DFT results

When O vacancy with added H near the amorphous HfO2/amorphous In3GaZn2O8 interface (distance from interface 1 into the amorphous In3GaZn2O8: 0.5 Å) is calculated with r²SCAN (remark: one site in one model; the passivant doesn't stay bonded at the defect; the same calculation in HSE06 missed its lab check), the Fermi level above the amorphous In3GaZn2O8 VBM at which charge states +3 and +1 have equal formation energy is 0.73 eV.

When near-interfacial H_i defect in an a-Al2O3/a-In3GaZn2O8 stack (host a-Al2O3, depth from interface 1: 3.2 Å, bonded neighbors: 1 O at q = +1, 3 Al at q = -1) is calculated with TASK (remark: one site in one model; a metastable level in HSE06; the same calculation in HSE06 missed its lab check), the Fermi level above the amorphous In3GaZn2O8 VBM at which charge states 0 and -1 have equal formation energy is 1.35 eV.